First-principles data

Calculations on a surface Hf atom (bonded to 6 O, and to O of the adsorbate; 2.0 Å below the adsorbate-free surface's top heavy atom) beside reacted SiMe3(OMe) (split into C3H9Si (on O) and CH3O (on Hf)) on monoclinic HfO$_{2}$(-111) hydroxylated to 2.3 bridged and 2.3 terminal OH groups/nm² (adsorbate coverage of 0.76 per nm²) with r²SCAN ΔSCF on r²SCAN+rVV10 geometries (remark: its lab check passed, but had no case like this; other products may be lower; less sure for a transition metal in a compound) yield a Hf 4f7/2 core-level shift with respect to the substrate line of -0.15 eV, an initial-state term of ΔE$_{B}$(Hf 4f7/2) relative to the substrate line of -0.24 eV and a final-state contribution to the Hf 4f7/2 core-level shift relative to the substrate peak of 0.09 eV.